Simulation summary

Task: estimate the r2SCAN meta-GGA result for TbB2 in P6/mmm.
Answer: number of 5d electrons per terbium atom in filled states 2.0, occupied Tb 5d band centre relative to EF -2.77 eV, number of 2p electrons per boron atom in filled states 2.4 and occupied B 2p band centre relative to EF -2.84 eV

Task: estimate the r2SCAN meta-GGA result for Nb8PdGe2Sb4 in I-42m.
Answer: number of 4d electrons per niobium atom in filled states 4.4, occupied Nb 4d band centre relative to EF -2.56 eV, number of 4d electrons per palladium atom in filled states 9.4, occupied Pd 4d band centre relative to EF -3.65 eV, number of 4s electrons per germanium atom in filled states 1.2 and occupied Ge 4s band centre relative to EF -10.23 eV

Task: estimate the r2SCAN meta-GGA result for CrMnAs2 in P-3m1.
Answer: number of 3d electrons per chromium atom in filled states 4.9, occupied Cr 3d band centre relative to EF -2.29 eV, number of 3d electrons per manganese atom in filled states 5.5, occupied Mn 3d band centre relative to EF -3.54 eV, number of 4s electrons per arsenic atom in filled states 1.7 and occupied As 4s band centre relative to EF -11.41 eV

Q: What does r2SCAN meta-GGA give for ScHfRh4Si2 in Amm2?
A: The number of 3p electrons per silicon atom in filled states is 2.8 and the occupied Si 3p band centre relative to EF is -4.34 eV.

Q: What does r2SCAN+U give for BaFe(AsO4)2 in C2?
A: The number of 4p electrons per arsenic atom in filled states is 1.2, the barycentre of the filled part of the As 4p band referenced to the valence band edge Ev is -4.38 eV, the number of 2p electrons per oxygen atom in filled states is 5.0 and the barycentre of the filled part of the O 2p band referenced to the valence band edge Ev is -2.27 eV.

Q: What does r2SCAN meta-GGA give for Ta3C2P in P63/mmc?
A: The number of 5d electrons per tantalum atom in filled states is 3.9, the number of 2p electrons per carbon atom in filled states is 3.4, the occupied C 2p band centre relative to EF is -5.05 eV, the number of 3p electrons per phosphorus atom in filled states is 3.6 and the occupied P 3p band centre relative to EF is -4.74 eV.

Task: estimate the r2SCAN+U result for Dy2Mo2O7 in I41/a.
Answer: number of 5d electrons per dysprosium atom in filled states 1.1, barycentre of the filled part of the Dy 5d band referenced to the valence band edge Ev -4.55 eV, number of 4d electrons per molybdenum atom in filled states 3.7, barycentre of the filled part of the Mo 4d band referenced to the valence band edge Ev -3.98 eV, number of 2p electrons per oxygen atom in filled states 4.9 and barycentre of the filled part of the O 2p band referenced to the valence band edge Ev -4.04 eV

Task: estimate the r2SCAN meta-GGA result for LaAuCd in P-62m.
Answer: number of 4d electrons per cadmium atom in filled states 9.9 and occupied Cd 4d band centre relative to EF -9.01 eV

Task: estimate the r2SCAN meta-GGA result for TlPdIO6 in P312.
Answer: number of 5p electrons per iodine atom in filled states 1.5, barycentre of the filled part of the I 5p band referenced to the valence band edge Ev -6.53 eV, number of 2p electrons per oxygen atom in filled states 4.8 and barycentre of the filled part of the O 2p band referenced to the valence band edge Ev -3.05 eV

Task: estimate the r2SCAN meta-GGA result for Rh4Pt4Sb in I4/mmm.
Answer: number of 4d electrons per rhodium atom in filled states 8.3, occupied Rh 4d band centre relative to EF -2.64 eV, number of 5d electrons per platinum atom in filled states 8.9, occupied Pt 5d band centre relative to EF -3.62 eV, number of 5s electrons per antimony atom in filled states 1.4 and occupied Sb 5s band centre relative to EF -11.24 eV

Task: estimate the r2SCAN meta-GGA result for CuGaGeS4 in I-4.
Answer: number of 3d electrons per copper atom in filled states 9.7, barycentre of the filled part of the Cu 3d band referenced to the valence band edge Ev -1.32 eV, number of 4s electrons per gallium atom in filled states 1.0, barycentre of the filled part of the Ga 4s band referenced to the valence band edge Ev -8.18 eV, number of 4p electrons per gallium atom in filled states 1.7 and number of 4s electrons per germanium atom in filled states 1.2

Task: estimate the r2SCAN meta-GGA result for Zr3IrPd2 in Cmmm.
Answer: number of 4d electrons per zirconium atom in filled states 3.0, occupied Zr 4d band centre relative to EF -2.62 eV, number of 5d electrons per iridium atom in filled states 7.9, occupied Ir 5d band centre relative to EF -3.59 eV, number of 4d electrons per palladium atom in filled states 9.2 and occupied Pd 4d band centre relative to EF -3.65 eV